DFT results

Task: estimate the HSE06 on r²SCAN geometries result for an O atom (bonded to 3 Ga; 2.71 Å from the defect) at an O vacancy holding one H (charge +1; as H on metal; the missing O was bonded to 1 In, 2 Ga and 1 Zn; nearest metals Zn at 2.0 Å, Ga at 2.2 Å, In at 2.3 Å, Zn at 3.3 Å and Ga at 3.4 Å) in InGaZnO₄ with an amorphous structure (remark: such values missed their lab check; a learned potential made the glass; includes a lasting rearrangement of the glass).
Answer: nuclear quadrupole coupling constant C_Q of ¹⁷O 6.09 MHz